Calculated properties

Formula	Symmetry	Case	Method	Remark	Result
ScHf3	P63/mmc	+1.6% uniaxial strain along [0001]	WC	-	density of states within about 0.2 eV of the Fermi energy 0.766 states/eV per atom
NiPdLa2Si4	Amm2, no. 38	-	PET-OMat-S (machine-learned potential)	without LO-TO splitting	top zone-centre optical mode 392 cm^-1
BiSbSeTe2	-	isolated sheet, +1% biaxial strain in its plane	rSCAN	-	direction-averaged hole mass mh (harmonic mean) 0.559 m_0
KCsGe2Br6	Pm, no. 6	-	r²SCAN	-	me* 0.59 m_0